Sc6PtGa2 (Immm, no. 71) by r²SCAN => mean Bader basin volume (Sc) 15.0 Å³, mean Bader basin volume (Pt) 40.1 Å³, mean Bader basin volume (Ga) 27.8 Å³
RbCrCl3 (C2/c) by r²SCAN+U+rVV10 => mean Bader basin volume (Rb) 28.1 Å³, mean Bader basin volume (Cr) 11.3 Å³, mean Bader basin volume (Cl) 30.1 Å³
Sc4Mg3Rh (P4/mmm) by r²SCAN => mean Bader basin volume (Sc) 16.1 Å³, mean Bader basin volume (Mg) 25.3 Å³, mean Bader basin volume (Rh) 32.1 Å³
Zr11Os4 (Fm-3m, no. 225) by r²SCAN => mean Bader basin volume (Zr) 16.4 Å³, mean Bader basin volume (Os) 31.3 Å³
HfPt6Sn (P4/mmm, no. 123) by r²SCAN => mean Bader basin volume (Hf) 11.2 Å³, mean Bader basin volume (Pt) 17.4 Å³, mean Bader basin volume (Sn) 13.9 Å³
C19H19FeN (P21) by r²SCAN+rVV10 => mean Bader basin volume (N) 16.3 Å³, mean Bader basin volume (H) 6.7 Å³, mean Bader basin volume (Fe) 10.2 Å³, mean Bader basin volume (C) 10.5 Å³
LaCoHf2N4 (Cmcm, no. 63) by r²SCAN => mean Bader basin volume (La) 17.9 Å³, mean Bader basin volume (Co) 9.5 Å³, mean Bader basin volume (Hf) 10.8 Å³, mean Bader basin volume (N) 12.9 Å³
MgHfCoRh (F-43m, no. 216) by r²SCAN => mean Bader basin volume (Mg) 5.2 Å³, mean Bader basin volume (Hf) 13.7 Å³, mean Bader basin volume (Co) 18.0 Å³, mean Bader basin volume (Rh) 24.3 Å³
Sr2Al3Ge (Pmm2, no. 25) by r²SCAN => mean Bader basin volume (Sr) 21.2 Å³, mean Bader basin volume (Al) 26.2 Å³, mean Bader basin volume (Ge) 40.7 Å³
BaMg2Sn2 (P4/nmm, no. 129) by r²SCAN => mean Bader basin volume (Ba) 30.1 Å³, mean Bader basin volume (Mg) 8.5 Å³, mean Bader basin volume (Sn) 49.9 Å³
VS (Cmcm, no. 63) by r²SCAN => mean Bader basin volume (V) 10.5 Å³, mean Bader basin volume (S) 20.8 Å³
Hf2IrPd (Fm-3m) by r²SCAN => mean Bader basin volume (Hf) 13.2 Å³, mean Bader basin volume (Ir) 24.9 Å³, mean Bader basin volume (Pd) 19.6 Å³
LaNi2Ga3 (Cmcm, no. 63) by r²SCAN => mean Bader basin volume (La) 22.6 Å³, mean Bader basin volume (Ni) 14.2 Å³, mean Bader basin volume (Ga) 16.3 Å³
K2NiF4-type Rb2NiF4 by r²SCAN+U => mean Bader basin volume (Rb) 24.3 Å³, mean Bader basin volume (Ni) 8.7 Å³, mean Bader basin volume (F) 14.2 Å³
SrMgGa (C2/m, no. 12) by r²SCAN => mean Bader basin volume (Sr) 22.6 Å³, mean Bader basin volume (Mg) 18.1 Å³, mean Bader basin volume (Ga) 43.1 Å³
CrPd5As (P4/mmm, no. 123) by r²SCAN => mean Bader basin volume (Cr) 11.1 Å³, mean Bader basin volume (Pd) 16.7 Å³, mean Bader basin volume (As) 14.1 Å³
UCI (C2/m, no. 12) by r²SCAN+rVV10 => mean Bader basin volume (U) 19.9 Å³, mean Bader basin volume (C) 12.2 Å³, mean Bader basin volume (I) 40.8 Å³
SnSbTeSe2 (P21/m, no. 11) by r²SCAN+rVV10 => mean Bader basin volume (Sn) 21.4 Å³, mean Bader basin volume (Sb) 23.0 Å³, mean Bader basin volume (Te) 38.4 Å³, mean Bader basin volume (Se) 35.3 Å³
ordered NbGa0.5Al0.5 (P21/m, no. 11) by r²SCAN => mean Bader basin volume (Nb) 17.3 Å³, mean Bader basin volume (Ga) 19.7 Å³, mean Bader basin volume (Al) 12.2 Å³
CsClO2 (Cmcm, no. 63) by r²SCAN => mean Bader basin volume (Cs) 36.6 Å³, mean Bader basin volume (Cl) 22.3 Å³, mean Bader basin volume (O) 16.8 Å³
AuGaS2 (Cc, no. 9) by r²SCAN => mean Bader basin volume (Au) 24.3 Å³, mean Bader basin volume (Ga) 12.3 Å³, mean Bader basin volume (S) 25.6 Å³
MgHf2Pd3 (P4/mmm, no. 123) by r²SCAN => mean Bader basin volume (Mg) 6.0 Å³, mean Bader basin volume (Hf) 13.8 Å³, mean Bader basin volume (Pd) 24.1 Å³
Ca3Zn2Al7 (R-3m) by r²SCAN => mean Bader basin volume (Ca) 14.5 Å³, mean Bader basin volume (Zn) 22.5 Å³, mean Bader basin volume (Al) 21.2 Å³
Ti2NbC2 (C2/c) by r²SCAN => mean Bader basin volume (Ti) 10.5 Å³, mean Bader basin volume (Nb) 15.7 Å³, mean Bader basin volume (C) 13.0 Å³